Calculated properties

When Mg2TeS (space group Pm) is calculated with vdW-DF-cx, the formation energy from the elements is -1.19 eV per atom.

Experiment gives unstrained FeSi (B20 (ε), P213) a band gap of 0.05 eV. When B2 iron monosilicide (-2% (110) biaxial strain) is calculated with HSE, the computed VBM–CBM gap is 0.00 eV.